First-principles data

With PBE, we obtain for Hf2Zr4Ni3Pt3Ge6 (space group #115) (remark: doubtful: it includes the strain energy of another functional's geometry) an energy relative to the composition-weighted average of Zr2NiPtGe2 and Hf2NiPtGe2 in their P-4m2 forms of -0.699 meV per atom.